{"formula": "LiNa2AgO2", "sg": "C2/c", "xc": "r2SCAN+rVV10", "V/N [Å^3/atom]": 14}
{"formula": "ordered Sn0.125Si0.375Ge0.5", "sg": "#215", "xc": "PET-MAD-S 1.6 (machine-learned potential)", "V/N [Å^3/atom]": 23}